DFT results

Task: estimate the r2SCAN+rVV10 result for the reaction Hf(NMe2)4 → C8H23HfN4* + H* (by C-H scission; Hf(NMe2)4 = tetrakis(dimethylamido)hafnium) at a full inhibitor layer of 1,3-diisopropylimidazol-2-ylidene (bound by IiPr → C9H15N2* + ½ H2; 1.9 per nm²) on bare Ru(0001) (1.57 nm² cell).
Answer: Bader charge of the reacting Ru atom at the transition state 0.01 e, Bader charge of the reacting C atom at the transition state 0.44 e and Bader charge of the reacting H atom at the transition state -0.18 e